Simulation summary

formula  space group  theory  lattice parameter along the a axis [Å]  unit cell dimension c [Å]
LiTbMn6O8  R3  PBE+U  9.069  8.316